Calculated properties

crystal  symmetry  system  method  remark  spin density integrated over the atom's Voronoi cell [electrons]
diamond cubic Si  Fd-3m  Ge_{i} defect, charge +1, spin 1/2, about C3v symmetry, nucleus: Si with 4 Si at 2.36 Å, 6.75 Å from the atom with the most spin  r²SCAN on HSE06 geometries  this charge is never the stable one; probably depends on the cell's size  0.005